We ran GGA-PBEsol on a (001) film of NiAs2 (about 9 Å thick, with Pd for the outermost Ni) and found that its mean density of states in a window of roughly ±0.2 eV centred on E_F is 0.503 states/eV per atom.

When an isolated sheet of VTeSe (P3m1) (3-layer slab) is calculated with PBE+D3(BJ), the mean density of states in a window of roughly ±0.2 eV centred on E_F is 0.560 states/eV per atom, the spin polarization around the Fermi energy is -2.40 % and the maximum site-projected spin moment is 0.818 Bohr magnetons.

When the (10-10) surface of CoNi2Si6 (P-3m1) (9.9 Å film) is calculated with GGA-PBE (remark: doubtful), the mean density of states in a window of roughly ±0.2 eV centred on E_F is 0.335 states/eV per atom.

When the (11-20) AgAl₃ surface (P-6m2) (7.2 Å thick film) is calculated with LDA (remark: doubtful), the mean density of states in a window of roughly ±0.2 eV centred on E_F is 0.440 states/eV per atom.

We ran GGA-PBEsol on the (010) PtNiGeSi surface (Pmc2₁) (17.6 Å thick film) and found that its mean density of states in a window of roughly ±0.2 eV centred on E_F is 0.435 states/eV per atom.

When the (11-20) surface of ScBC (P63/mmc) (8.7 Å film) is calculated with GGA-PBEsol, the mean density of states in a window of roughly ±0.2 eV centred on E_F is 0.386 states/eV per atom.

We ran PW91 on the (11-20) Ti₄SiPd surface (P-6m2) (9.0 Å thick film) and found that its mean density of states in a window of roughly ±0.2 eV centred on E_F is 1.505 states/eV per atom.

We ran GGA-PBE on the (10-10) ZrNiAl surface (P-62m) (6.0 Å thick film) and found that its mean density of states in a window of roughly ±0.2 eV centred on E_F is 0.944 states/eV per atom.

When an isolated sheet of TiSeTe (P3m1) (2-layer slab) is calculated with PBE+D3(BJ), the mean density of states in a window of roughly ±0.2 eV centred on E_F is 0.427 states/eV per atom.

When a sheet of 6R-TaSe2 (R3m) (3 layers) is calculated with PBE+D3(BJ), the mean density of states in a window of roughly ±0.2 eV centred on E_F is 0.603 states/eV per atom.

We ran LDA on the (100) CoCu surface (C2/m) (16.2 Å thick film) and found that its mean density of states in a window of roughly ±0.2 eV centred on E_F is 0.943 states/eV per atom, its spin polarization around the Fermi energy is -60.22 % and its maximum site-projected spin moment is 1.561 Bohr magnetons.

When a film, in (001) orientation, of HfC (ca. 12 Å thick, outermost hafnium exchanged for niobium) is calculated with GGA-PBEsol, the mean density of states in a window of roughly ±0.2 eV centred on E_F is 0.171 states/eV per atom.

We ran GGA-PBEsol on the (100) surface of HfTiCu2Ge2 (I4mm) (5.5 Å film) and found that its mean density of states in a window of roughly ±0.2 eV centred on E_F is 0.857 states/eV per atom.

When the (110) surface of Au (Im-3m) (9.2 Å film) is calculated with optB88-vdW, the mean density of states in a window of roughly ±0.2 eV centred on E_F is 0.313 states/eV per atom.

When the (100) ordered Hf₀.₅Zr₀.₅Au₂ surface (C2/m) (13.1 Å thick film) is calculated with GGA-PBE, the mean density of states in a window of roughly ±0.2 eV centred on E_F is 0.845 states/eV per atom.

We ran PBE+D3(BJ) on an isolated sheet of NbWS₄ (Pmmn) (1 monolayer) and found that its mean density of states in a window of roughly ±0.2 eV centred on E_F is 0.457 states/eV per atom.